Calculated properties

Compound, Symmetry, Case, Theory, Remark, Result, expt.
TbPd2Cu3, "P6/mmm, No. 191", -, r2SCAN meta-GGA, -, shear modulus 55 GPa; Young's modulus 144 GPa, -
stranskiite (CuZn2(AsO4)2), -, -, Boltzmann equation in r2SCAN+U, -, "share of the lattice thermal conductivity that is tunnelling between modes at 300 K by the Boltzmann equation in r2SCAN+U 5.11 %; mean width of the phonons, as a share of their frequency, at 300 K by the Boltzmann equation in r2SCAN+U 1.99 %", -
CuCd2GaTe4, "I-42m, No. 121", -, "strained cells' levels (r2SCAN, without spin-orbit coupling)", -, electrons' deformation potential 5.8 eV, -
Cu2ZnIn2S5, "Cm, No. 8", -, r2SCAN meta-GGA, -, electronic permittivity by r2SCAN 8.13, -
Ni2V4O9, Cc, -, Boltzmann equation in the hybrid HSE06, without scattering by spins, ratio of the best direction's lattice thermal conductivity to the worst's at 300 K by the Boltzmann equation in HSE06 1.34; lattice thermal conductivity in its worst direction at 300 K by the Boltzmann equation in HSE06 7.20 W/(m K); mean lattice thermal conductivity in HSE06 at 300 K 8.53 W/(m K), -
ScAlO3, "P63cm, No. 185", -, r2SCAN meta-GGA, -, formation energy -3.57 eV per atom, -
Ba5Sb3, P63/mcm, no spin, r2SCAN meta-GGA, -, density 5.01 g/cm³; cohesive energy 3.46 eV/atom; states at Fermi level 0.435 per eV per atom, "Ba5Sb3 (Mn5Si3 type, P63/mcm): density 5.25 g/cm³ (X-ray diffraction)"
Sr2N, "R-3m, No. 166", -, r2SCAN+rVV10, -, plasma frequency along a 3.13 eV; plasma frequency along b 3.13 eV; plasma frequency along c 1.00 eV; highest plasma frequency of any direction 3.13 eV, -